{"formula": "CaNiSiN", "sg": "P4/nmm, no. 129", "xc": "r2SCAN", "intraband plasma frequency [eV]": 3.47, "root mean square (RMS) electron velocity on the Fermi surface [×10⁵ m/s]": 5.36, "ρλ [×10⁻¹⁶ Ω m²]": 23.0, "lowest plasma frequency ω_p [eV]": 2.54, "largest principal value of ω_p [eV]": 3.84, "resistivity–mean free path product along the best axis [×10⁻¹⁶ Ω m²]": 19.3}
{"formula": "CsCl-type TlI", "sg": "Pm-3m, no. 221", "xc": "GW (G0W0@r2SCAN)", "calculated electronic band gap [eV]": 2.9, "experiment": "TlI (Cmcm): band gap 2.79 eV"}
{"formula": "gamagarite (Ba2FeV2O8(OH))", "xc": "r2SCAN+U", "average QTAIM atomic volume of Ba [Å^3]": 23.3, "average QTAIM atomic volume of Fe [Å^3]": 7.7, "average QTAIM atomic volume of V [Å^3]": 7.4, "average QTAIM atomic volume of O [Å^3]": 15.0, "average QTAIM atomic volume of H [Å^3]": 1.7}
{"formula": "Ag6AuIn2", "sg": "C2/m, no. 12", "xc": "r2SCAN", "n(Ag 4d) per atom summed over filled states": 9.8, "centroid of the occupied Ag 4d PDOS (E_F = 0) [eV]": -5.02, "n(Au 5d) per atom summed over filled states": 9.7, "centroid of the occupied Au 5d PDOS (E_F = 0) [eV]": -4.79, "n(In 5s) per atom summed over filled states": 1.4, "centroid of the occupied In 5s PDOS (E_F = 0) [eV]": -5.95}
{"formula": "Rb3KCe2Se6", "sg": "C2/m", "xc": "r2SCAN+rVV10", "energy above the hull (EAH) [meV/atom]": 22, "atomisation energy per atom [eV/atom]": 4.06, "mass per unit volume [g/cc]": 4.41}
{"formula": "UCo2Zn20", "sg": "Fd-3m", "xc": "r2SCAN", "local magnetic moment on U [Bohr magnetons]": 2.34, "local magnetic moment on Co [Bohr magnetons]": -0.53}
{"formula": "MgAg14Au", "sg": "Amm2, no. 38", "xc": "r2SCAN", "D(E_F) with spin-orbit interaction [per eV per atom]": 0.26}
{"formula": "NaSn2VBr8", "sg": "P2/m", "xc": "r2SCAN+U+rVV10", "conduction-band effective mass [m0]": 5.00}
{"formula": "Sc2HfC2", "sg": "R-3m, no. 166", "xc": "r2SCAN", "remark": "elastically unstable", "mass per unit volume [g/cc]": 6.11}
{"formula": "RbK3Np2Te6", "sg": "C2/m, no. 12", "xc": "r2SCAN+rVV10", "unsigned on-site spin magnetic moment (Np, w/ SOC) [Bohr magnetons]": 3.08}
{"formula": "Ni3Rh3Ir2", "sg": "C2/m, no. 12", "xc": "r2SCAN", "n(Ni 3d) per atom summed over filled states": 8.7, "centroid of the occupied Ni 3d PDOS (E_F = 0) [eV]": -2.12, "n(Rh 4d) per atom summed over filled states": 8.2, "centroid of the occupied Rh 4d PDOS (E_F = 0) [eV]": -3.26, "n(Ir 5d) per atom summed over filled states": 7.9, "centroid of the occupied Ir 5d PDOS (E_F = 0) [eV]": -3.75}
{"formula": "Sc2MgNi3", "sg": "P4/mmm, no. 123", "xc": "r2SCAN", "ε″ (interband, 3 eV)": 15, "ε″ (interband, 5 eV)": 9.1}
{"formula": "Fe2CuAl", "sg": "I4/mmm, no. 139", "xc": "r2SCAN", "ε″ (interband, 0.5 eV)": 37, "ε″ (interband, 0.75 eV)": 29, "ε″ (interband, 1 eV)": 27, "ε″ (interband, 1.25 eV)": 24, "ε″ (interband, 1.5 eV)": 20, "ε″ (interband, 2 eV)": 15}
{"formula": "CsLiCl2F8", "sg": "C2/m, no. 12", "xc": "r2SCAN", "formation enthalpy [eV/atom]": -1.5}
{"formula": "Pd2Pt3Zn", "sg": "Fddd, no. 70", "xc": "r2SCAN", "unscreened intraband plasma energy [eV]": 4.01, "lowest bare plasma energy over all polarisations [eV]": 3.53, "negative of the ratio of the real to the imaginary part of the permittivity at 633 nm": 0.78, "absorptance averaged over the solar spectrum in the opaque limit [%]": 26, "daylight transmittance of a 10 nm film [%]": 22, "spectral width of the hyperbolic regime [eV]": 0.00}
{"formula": "Ni2ZrSi", "sg": "Cmcm, no. 63", "xc": "r2SCAN", "ε″ (interband, 0.5 eV)": 36, "ε″ (interband, 0.75 eV)": 30, "ε″ (interband, 1 eV)": 21, "ε″ (interband, 1.25 eV)": 31, "ε″ (interband, 1.5 eV)": 33, "ε″ (interband, 2 eV)": 23}
{"formula": "Ni5(SeO3)4Br2", "sg": "P-1", "xc": "r2SCAN+U shifted to the HSE06 gap", "long-wavelength index of refraction": 1.95, "electronic contribution to the dielectric constant": 3.80, "real refractive index (589 nm)": 2.00, "birefringence Δn at long wavelengths": 0.056, "birefringence at 589 nm": 0.060, "Abbe coefficient": 28}
{"formula": "YAlSe3", "sg": "Pm", "xc": "r2SCAN+rVV10", "electron effective mass along [010] [m0]": 0.29, "electron effective mass at 3° from [101] [m0]": 0.46, "electron effective mass at 14° from [10−1] [m0]": 3.0}
{"formula": "SrLaMgNbO6", "sg": "I-4", "xc": "r2SCAN shifted to the HSE06 gap", "long-wavelength index of refraction": 2.06, "electronic contribution to the dielectric constant": 4.25, "real refractive index (589 nm)": 2.11, "birefringence Δn at long wavelengths": 0.042, "birefringence at 589 nm": 0.045, "Abbe coefficient": 33}
{"formula": "SrReCl6", "sg": "R-3", "xc": "r2SCAN+rVV10", "n-type DOS effective mass [m0]": 5.5, "effective density of states in the conduction band at 300 K [cm⁻³]": 3.3e+20, "energy offset of the next same-spin conduction band [eV]": 0.01, "m_h [m0]": 4.6, "m_dh* [m0]": 4.7, "effective density of states for holes at T = 300 K [cm⁻³]": 2.5e+20}
{"formula": "SrYRu2Si2", "sg": "P4mm, no. 99", "xc": "r2SCAN", "Bader partial charge averaged over Sr sites [e]": 1.30, "Bader partial charge averaged over Y sites [e]": 1.52, "Bader partial charge averaged over Ru sites [e]": -1.06, "Bader partial charge averaged over Si sites [e]": -0.35}
{"formula": "Cs3PbZn2F9", "sg": "P-3m1", "xc": "r2SCAN", "volume [Å^3/atom]": 17}
{"formula": "Ba4NTe2", "sg": "I4/mmm, no. 139", "xc": "r2SCAN+rVV10", "n(Te 5p) per atom summed over filled states": 5.3, "centroid of the occupied Te 5p PDOS (E_F = 0) [eV]": -3.92}
{"formula": "β-Mn3Al9Si", "xc": "r2SCAN", "local magnetic moment on Mn [Bohr magnetons]": 1.94, "local magnetic moment on Si [Bohr magnetons]": -0.06}
{"formula": "Gd2TeSe2", "sg": "Immm", "xc": "r2SCAN+rVV10", "hole effective mass along the c axis [m0]": 0.36, "m_h* (∥ a) [m0]": 0.79, "b-axis hole mass m_h,b [m0]": 2.0}
{"formula": "Ba2Ta2TeO10", "sg": "Pbca, no. 61", "xc": "r2SCAN", "energy above the hull (EAH) [meV/atom]": 0.0, "atomisation energy per atom [eV/atom]": 6.15, "mass per unit volume [g/cc]": 6.78, "E_form (SOC) [eV/atom]": -2.764}
{"formula": "Sr3Pt4Ge4", "sg": "Immm, no. 71", "xc": "r2SCAN", "ratio of absorption cross-section to particle volume for a small sphere suspended in water at wavelengths of 400 to 700 nm [μm²/μm³]": 26, "ratio of absorption cross-section to particle volume for a small sphere suspended in water at wavelengths of 700 to 1350 nm [μm²/μm³]": 9.3}
{"formula": "Sr3Zn", "sg": "Pnma", "xc": "r2SCAN", "minimum Sr–Zn interatomic distance [Å]": 3.25}
{"formula": "Sc15C19", "sg": "P4/mnc, no. 128", "xc": "r2SCAN", "formation enthalpy [eV/atom]": -0.6}
{"formula": "Bi2HfF11", "sg": "Ibam, no. 72", "xc": "r2SCAN", "electric field gradient (EFG) V_zz at bismuth nuclei [×10²¹ V/m²]": -24.5, "EFG asymmetry (Bi)": 0.96, "magnitude of the Bi quadrupole coupling constant [MHz]": 250, "max. NQR freq. (Bi) [MHz]": 38.4, "electric field gradient (EFG) V_zz at hafnium nuclei [×10²¹ V/m²]": 11.5, "EFG asymmetry (Hf)": 0.68}
{"formula": "Fe13Si2", "sg": "C2/m, no. 12", "xc": "r2SCAN", "local magnetic moment on Si [Bohr magnetons]": -0.11}
{"formula": "AuTeSe4", "sg": "C2/m", "xc": "r2SCAN+rVV10", "unscreened intraband plasma energy [eV]": 2.69, "lowest bare plasma energy over all polarisations [eV]": 2.05, "energy of the lowest plasmon mode [eV]": 18.06, "absorptance averaged over the solar spectrum in the opaque limit [%]": 50, "daylight transmittance of a 10 nm film [%]": 20, "spectral width of the hyperbolic regime [eV]": 0.00}